First-principles data

## Zr2AgNi3In2 (P-4m2), uniaxial strain ε = -3% along [001]
LDA results
mean density of states in a window of roughly ±0.2 eV centred on E_F: 0.676 states/eV per atom

## Hf5AlRh4 (P4/mmm), at p = 4.5 GPa
r2SCAN results
mean density of states in a window of roughly ±0.2 eV centred on E_F: 0.735 states/eV per atom

## Sc6O (P-31m), -3.6% biaxial strain in the (0001) plane
r2SCAN results
mean density of states in a window of roughly ±0.2 eV centred on E_F: 1.435 states/eV per atom
strain energy E_s: 30.21 meV/atom
avg. in-plane stress (+ = tension): -6.638 GPa

## Rh7Li (Fm-3m)
r2SCAN results
mean density of states in a window of roughly ±0.2 eV centred on E_F: 1.089 states/eV per atom
arithmetic mean of the Voigt and Reuss shear moduli: 132.2 GPa
Hill-averaged Young's modulus: 335.4 GPa
single-crystal elastic constant C11: 358.6 GPa
single-crystal elastic constant C12: 182.9 GPa
single-crystal elastic constant C44: 174.0 GPa

## In3Ag2Co2Sb3 (P3m1), at p = 2 GPa
r²SCAN+SOC results
mean density of states in a window of roughly ±0.2 eV centred on E_F: 0.485 states/eV per atom

## Nb3Al (triniobium aluminide) (P4/mmm), shear strain of +3% between the [110] and [001] directions
r²SCAN-L results
mean density of states in a window of roughly ±0.2 eV centred on E_F: 0.665 states/eV per atom

## TiPtNi2Si4 (Pm), under uniaxial strain of -3% in the [001] direction, other dimensions fixed
LAK results
mean density of states in a window of roughly ±0.2 eV centred on E_F: 0.489 states/eV per atom

## Sc3RuIr2Pb3 (P-62m)
PBEsol results
remark: doubtful
mean density of states in a window of roughly ±0.2 eV centred on E_F: 0.492 states/eV per atom

## GdCu2Ge2 (I4/mmm)
PBEsol+SOC results
mean density of states in a window of roughly ±0.2 eV centred on E_F: 0.294 states/eV per atom
highest spin magnetic moment among all atomic sites: 6.736 μB
largest single-atom μ_orb (magnitude): 0.070 μB

## PdCuAsSeS (Cmc2_1)
r2SCAN results
mean density of states in a window of roughly ±0.2 eV centred on E_F: 0.323 states/eV per atom

## AlB2-type niobium diboride (P6/mmm), shear strain of +4.5% between the [1-100] and [11-20] directions
PBEsol results
mean density of states in a window of roughly ±0.2 eV centred on E_F: 0.335 states/eV per atom
average v_F: 8.207 10⁵ m/s
strain energy E_s: 14.43 meV/atom
shearing stress (τ): 11.23 GPa

## cubic BaFeO3 (Pm-3m)
PBEsol results
mean density of states in a window of roughly ±0.2 eV centred on E_F: 0.223 states/eV per atom
spin polarization around the Fermi energy: -18.04 %
highest spin magnetic moment among all atomic sites: 2.714 μB

## NiAgCu6 (Pmm2), biaxially strained by +2% in the (010) plane, cell otherwise fixed
r2SCAN results
mean density of states in a window of roughly ±0.2 eV centred on E_F: 0.385 states/eV per atom
strain energy E_s: 10.54 meV/atom
avg. in-plane stress (+ = tension): 6.535 GPa

## Sc3HfCd4 (P4/mmm)
PBEsol results
mean density of states in a window of roughly ±0.2 eV centred on E_F: 1.065 states/eV per atom
arithmetic mean of the Voigt and Reuss shear moduli: 33.62 GPa
Hill-averaged Young's modulus: 88.94 GPa
single-crystal elastic constant C11: 99.31 GPa
single-crystal elastic constant C12: 75.02 GPa
single-crystal elastic constant C13: 76.21 GPa

## TaCo (Pm-3m)
LDA results
remark: not the ground state
mean density of states in a window of roughly ±0.2 eV centred on E_F: 1.445 states/eV per atom
average v_F: 3.727 10⁵ m/s
highest spin magnetic moment among all atomic sites: 0.000 μB

## Sr2Co3O5 (Immm)
PBEsol results
mean density of states in a window of roughly ±0.2 eV centred on E_F: 0.888 states/eV per atom
spin polarization around the Fermi energy: -70.36 %
highest spin magnetic moment among all atomic sites: 2.215 μB